{"compound": "orthorhombic disilicon dinitride oxide", "space_group": "Cmc21, no. 36", "system": "nitrogen–silicon divacancy (Va_{N}–Va_{Si}), minimum-energy configuration at every charge state", "method": "r2SCAN", "remark": "not checked against measurements", "(+1/0) thermodynamic transition level above the valence band edge [eV]": 0.34, "pressure coefficient of the (+1/0) transition level relative to the valence band maximum [meV/GPa]": 4, "pressure coefficient of the depth of the (+1/0) charge transition level below the conduction band edge [meV/GPa]": 62}
{"compound": "Si(001)-2×1 surface without adsorbates", "system": "band of the antisymmetric Ge-H stretch of GeH2 bonded to Ge and Si (one mode per cell) at the reacting site after the step Ge2H6(g) → Ge2H5* + H* (at neighbouring atoms of two dimers in one row (bare Si and bare Si)), lateral cell size 2.4 nm²", "method": "PBEsol", "remark": "not checked against measurements; the product may have lower forms", "infrared band strength per cell for out-of-plane polarisation [km/mol]": 1.0}
{"compound": "a-InZnO (In:Zn = 1:3)", "system": "O atom (bonded to 2 In and 2 Zn; 3.42 Å from the defect) at interstitial H (charge +1; as a hydroxyl; nearest metals Zn at 2.3 Å, In at 2.7 Å, Zn at 2.7 Å, Zn at 2.8 Å and In at 2.8 Å)", "method": "HSE06 on r2SCAN geometries", "remark": "such values missed their lab check; a learned potential made the glass", "¹⁷O quadrupole coupling constant (C_Q) [MHz]": -2.44}
{"compound": "In-Ga-Zn oxide (amorphous, 10:1:1 metal atomic ratio)", "system": "O atom (bonded to 3 In and 1 Ga; 3.70 Å from the defect) at interstitial H (charge +1; as a hydroxyl; nearest metals In at 2.5 Å, In at 2.6 Å, In at 2.8 Å, In at 2.9 Å and In at 2.9 Å)", "method": "LAK on r2SCAN geometries", "remark": "such values missed their lab check; a learned potential made the glass; the structure isn't a minimum in HSE06; includes a lasting rearrangement of the glass", "¹⁷O quadrupole coupling constant (C_Q) [MHz]": -3.56}
{"compound": "gaseous Al(O2CH)", "system": "name: (formato)aluminium", "method": "r2SCAN-D4//ωB97X-D3(BJ)", "remark": "not checked against measurements", "vertical IP [eV]": 8.33, "IP_ad [eV]": 8.03}
{"compound": "the gas-phase dissociation PCl2(NHMe)⁺ → PCl2⁺ + NHMe", "method": "ωB97M-V//ωB97X-D3(BJ)", "remark": "not checked against measurements", "dissociation energy (T = 0 K) [eV]": 2.99}
{"compound": "decomposition of Al(N(CH3)2)2Cl* to Al(N(CH3)2)Cl* and N(CH3)2* on the Al/Ir-terminated (110) surface of IrAl", "method": "harmonic transition-state theory on r2SCAN+rVV10//rev-vdW-DF2", "remark": "the same calculation in rev-vdW-DF2 missed its lab check on barriers", "log₁₀ of the forward rate constant k_f (s⁻¹) at 200 °C": 4.7, "log₁₀ of the forward rate constant k_f (s⁻¹) at 300 °C": 6.3, "log₁₀ of the forward rate constant k_f (s⁻¹) at 400 °C": 7.3, "log10 of the reverse rate constant in s⁻¹ at 300 °C, per site at unit coverages": 5.3, "log₁₀ of the surface reaction probability per collision from the gas phase at 300 °C": 0.0}
{"compound": "initially bare Ru(10-10), after adsorbing 26.2 O per nm²", "system": "reaction H2O(g) → O(surface) + H2(g), 0.92 nm² cell", "method": "RPBE//r2SCAN+rVV10", "remark": "r2SCAN+rVV10 missed its lab check; a rebuilt layer, which a real surface needn't reach; r2SCAN+rVV10's magnetism here may be an artefact", "average reaction energy from zero to this coverage [eV]": 1.10}
{"compound": "SiCl4 adsorbed on C49 TiSi2(021) with Si termination (a < c < b setting)", "method": "detailed balance with unit sticking on optB88-vdW//rev-vdW-DF2", "remark": "the same calculation in rev-vdW-DF2 missed its lab check on binding energies", "desorption rate constant at 200 °C, log10(k/s⁻¹)": 11.4, "desorption rate constant at 300 °C, log10(k/s⁻¹)": 12.1, "desorption rate constant at 400 °C, log10(k/s⁻¹)": 12.5}
{"compound": "elementary step SiHF3* + * → SiHF2* + F* on tetragonal MoSi2(112) with Si termination", "method": "rev-vdW-DF2", "transition-state F–Si bond length for the bond being broken [angstrom]": 1.78, "magnitude of the imaginary vibrational wavenumber at the saddle point, slab kept rigid [cm-1]": 126, "net atomic Bader charges summed over the adsorbate in the transition state [e]": -0.38, "ZPE(TS) − ZPE(reactant state) [eV]": -0.04}
{"compound": "Al(CH3CH(CH2)CH3)(EtCp) adsorbed on Al/Ni-terminated NiAl(110)", "method": "rev-vdW-DF2", "remark": "this method missed its lab check", "formation energy relative to Al(s), CH4(g) and H2(g) [eV]": 7.94}
{"compound": "a-SiO2 (4.1 OH/nm²)", "system": "tetrakis(dimethylamido)zirconium adsorbed on a full inhibitor layer of (dimethylamino)trimethylsilane (bound by SiMe3(NMe2) + H* → SiC3H9* + C2H7N; 2.8 per nm²), less one molecule per cell,, lateral cell area: 1.45 nm²", "method": "rev-vdW-DF2//r2SCAN+rVV10", "remark": "not checked against measurements; one patch of a glass that a learned potential made; the slab has a lower form", "adsorption energy of the intact molecule, negative when bound [eV]": -0.69}